Computed values

Q: What does r2SCAN+U+rVV10 give for CoOCl (No. 59)?
A: The net spin moment is 0.0 μB/atom.

Task: estimate the DFT (r2SCAN) result for YNa₄Sb₃Se₈ (No. 166).
Answer: net spin moment 0.0 μB/atom

Task: estimate the DFT (r2SCAN) result for Mo₃Cu₃AsS₃ (No. 148).
Answer: net spin moment 0.0 μB/atom

Task: estimate the DFT (r2SCAN) result for Si₂O₇B₂ (No. 5).
Answer: net spin moment 0.0 μB/atom

Q: What does DFT (r2SCAN) give for Ga₂ZnIr (No. 136)?
A: The net spin moment is 0.0 μB/atom.

Q: What does DFT (r2SCAN) give for CsCl-type LiAg (Pm-3m)?
A: The net spin moment is 0.0 μB/atom.

Task: estimate the DFT (r2SCAN) result for Sc2C3 (I-43d).
Answer: net spin moment 0.0 μB/atom

Task: estimate the DFT (r2SCAN) result for CaMnNCl (Pmmn).
Answer: net spin moment 0.0 μB/atom